DFT results

Calculations on Ir at the Al position (Ir_Al) in Ga7AlAs8 in F-43m (ordered alloy) with DD-RSH-CAM yield a distance between Ir and its nearest neighbor As in the -1 charge state of 2.35 Å, a Δr(Ir) from the lattice site, q = -1 of 0.15 Å, a distance between Ir and its nearest neighbor As in the -2 charge state of 2.38 Å and a Δr(Ir) from the lattice site, q = -2 of 0.15 Å. With r2SCAN, we obtain for Ir at the Ga position (Ir_Ga) in CuAu-ordered GaAlAs2 (ordered alloy) (remark: this charge state isn't settled) a distance between Ir and its nearest neighbor As in the 0 charge state of 2.41 Å, a Δr(Ir) from the lattice site, q = 0 of 0.01 Å, a distance between Ir and its nearest neighbor As in the -1 charge state of 2.43 Å and a Δr(Ir) from the lattice site, q = -1 of 0.02 Å.